AM05 run on Au1 Pt1 in No. 166 finished: density of states within about 0.2 eV of the Fermi level = 0.604 states/eV per atom, mean Fermi velocity = 6.357 10⁵ m/s
HSE06 hybrid DFT run on Pb3 S4 Se2 Sn3 in No. 156, -1% uniaxial strain along [11-20] finished: uniaxial stress, positive in tension = -0.505 GPa
DFT (PBEsol) run on Fe1 Ni5 Pd2 in No. 139, at 1.5 GPa finished: density of states within about 0.2 eV of the Fermi level = 0.925 states/eV per atom, spin polarisation near the Fermi level = -56.83 %, largest spin moment on one atom = 2.813 μB, magnetocrystalline anisotropy (positive for an easy axis) = -0.040 meV/atom, magnetocrystalline anisotropy per volume (positive for an easy axis) = -0.549 MJ/m³, orbital moment of the most magnetic element = 0.050 μB
r²SCAN+SOC run on Mo1 N1 V2 in No. 129 finished: formation energy = -0.42 eV per atom
MGGAC run on Li2UF8 in I4/mmm (remark: doubtful) finished: electron effective mass = 7.32 electron masses
AM05 run on Al1 Lu4 Mg3 in No. 123, +2.4% biaxial strain in the (001) plane finished: density of states within about 0.2 eV of the Fermi level = 0.869 states/eV per atom
r2SCAN meta-GGA run on CuAgAl2S2Te2 in P1, P1 order with 67% unlike pairs finished: volume = 23.9 Å³ per atom
vdW-DF run on La4Sn2O in I4/mmm (remark: doubtful: the average over energy may be far from the value at the Fermi level itself, and can even change the other way) finished: density of states within about 0.2 eV of the Fermi level = 1.230 states/eV per atom
DFT (PBEsol) run on Al2 Mn1 in No. 123 finished: elastic constant C12 = 8.62 GPa, elastic constant C13 = 46.20 GPa, elastic constant C33 = 307.2 GPa, elastic constant C44 = 76.66 GPa, largest spin moment on one atom = 1.390 μB, Poisson's ratio (Hill average) = 0.212
TASK run on Bi1 O6 Os1 Sr2 in No. 148, on the lattice of Ba2OsBiO6 finished: largest spin moment on one atom = 2.362 μB
HSE06 hybrid DFT run on Mg2RuH6 in Fm-3m, -2% uniaxial strain along [111] finished: theoretical smallest direct gap = 4.568 eV, energy relative to the unstrained cell = 1.515 meV/atom, uniaxial stress, positive in tension = -2.900 GPa
r2SCAN meta-GGA run on Ag1 Cr1 Pd2 in No. 123 finished: Poisson's ratio (Hill average) = 0.325, longitudinal speed of sound in a polycrystal = 4.617 km/s, transverse speed of sound in a polycrystal = 2.350 km/s, elastic Debye temperature = 315.0 K